According to ωB97X-D3(BJ), gaseous InMe2(OCH2CF3)⁻ (doublet, anion of: dimethyl(2,2,2-trifluoroethoxo)indium) has a Hirshfeld spin population on the 2,2,2-trifluoroethoxo ligand of 0.06.